First-principles data

KAgAl2Cl8 (space group R-3, rhombohedral) by r²SCAN+rVV10 -> band center ε_3p − E_VBM of occupied Cl states -2.39 eV